First-principles data

Compound & Space group & Case & Functional & Result \\
\hline
V$_3$PdSb$_3$ & #151 & - & r²SCAN+rVV10 & net magnetic moment μ 0.01 μB/atom \\
Lu$_3$Cr$_2$Si$_3$ & #63 & - & r2SCAN & ΔE$_f$ -0.63 eV atom⁻¹ \\
Pd$_2$VGe & #194 & double counting: fixed, bands: pbesol, kelvin: 600 & PBEsol+DMFT at 600 K with a fixed double counting, paramagnetic & charge gap of the paramagnetic DMFT solution 0.0 eV; maximum persistent local moment μ$_{loc}$ (one Cartesian component, paramagnetic DMFT) 2.60 Bohr magnetons; max. local √⟨m_z²⟩ (DMFT) 2.99 Bohr magnetons \\
LiBaRuF6 & P21/c & - & HSE06 & theoretical bandgap 2.78 eV \\